Computed values

crystal & case & method & remark & result \\
\hline
gaseous Ru(NMe2)2 & name: bis(dimethylamido)ruthenium & ωB97M-V//ωB97X-D3(BJ) & - & energy change of the cation on relaxation from the neutral geometry -0.24 eV \\
gaseous Zn(OiPr)2 & name: diisopropoxozinc & ωB97M-V//ωB97X-D3(BJ) & - & energy change of the cation on relaxation from the neutral geometry -0.38 eV \\
gaseous HfCl(NH2) & name: amidochlorohafnium & ωB97M-V//ωB97X-D3(BJ) & the spin-orbit correction may lower a closed shell slightly too much & energy change of the cation on relaxation from the neutral geometry -0.39 eV; energy change on structural relaxation of the anion after vertical electron attachment -0.11 eV \\
gaseous GaMe2(iPr) & name: isopropyldimethylgallium & ωB97M-V//ωB97X-D3(BJ) & - & energy change of the cation on relaxation from the neutral geometry -0.99 eV \\
gaseous GeH(GeH3) & name: (germyl)hydridogermanium & ωB97M-V//ωB97X-D3(BJ) & - & energy change of the cation on relaxation from the neutral geometry -0.55 eV; energy change on structural relaxation of the anion after vertical electron attachment -0.11 eV \\
gaseous Bi(SH)3 & name: tris(sulfanyl)bismuth & ωB97M-V//ωB97X-D3(BJ) & - & energy change of the cation on relaxation from the neutral geometry -0.63 eV; energy change on structural relaxation of the anion after vertical electron attachment -1.26 eV \\
gaseous SiH2(NHtBu)2 & name: bis(tert-butylamino)silane (BTBAS) & ωB97M-V//ωB97X-D3(BJ) & - & energy change of the cation on relaxation from the neutral geometry -0.42 eV \\
gaseous WClBr & name: bromochlorotungsten & ωB97M-V//ωB97X-D3(BJ) & a ground state's spin is unsure & energy change of the cation on relaxation from the neutral geometry -0.25 eV \\
gaseous Al(NH3) & name: amminealuminium & ωB97M-V//ωB97X-D3(BJ) & a structure keeps a stray imaginary mode & energy change of the cation on relaxation from the neutral geometry -0.02 eV \\
gaseous AlF3(SMe2) & name: (dimethyl sulfide)trifluoroaluminium & ωB97M-V//ωB97X-D3(BJ) & - & cation ΔE_relax (neutral geometry → loosely bound fragments) -1.42 eV \\
gaseous CoEt(CO)3 & name: tricarbonyl(ethyl)cobalt & ωB97M-V//ωB97X-D3(BJ) & - & energy change of the cation on relaxation from the neutral geometry -0.74 eV \\
gaseous TaCl5(AsH3) & name: (arsine)pentachlorotantalum & ωB97M-V//ωB97X-D3(BJ) & DFT may falsely share the charge between the ion's pieces & cation ΔE_relax (neutral geometry → loosely bound fragments) -1.13 eV \\
gaseous SnMe2(vinyl) & name: dimethyl(vinyl)tin & ωB97M-V//ωB97X-D3(BJ) & - & energy change of the cation on relaxation from the neutral geometry -0.91 eV; energy change on structural relaxation of the anion after vertical electron attachment -0.60 eV \\
gaseous Ru(CO)4(PMe3) & name: tetracarbonyl(trimethylphosphine)ruthenium & ωB97M-V//ωB97X-D3(BJ) & - & energy change of the cation on relaxation from the neutral geometry -1.05 eV \\
gaseous W(OH) & name: hydroxotungsten & ωB97M-V//ωB97X-D3(BJ) & a ground state's spin is unsure & energy change of the cation on relaxation from the neutral geometry -0.05 eV; energy change on structural relaxation of the anion after vertical electron attachment -0.14 eV \\
gaseous 1,3,5-C6H3F3 & name: 1,3,5-trifluorobenzene & ωB97M-V//ωB97X-D3(BJ) & - & energy change of the cation on relaxation from the neutral geometry -0.27 eV \\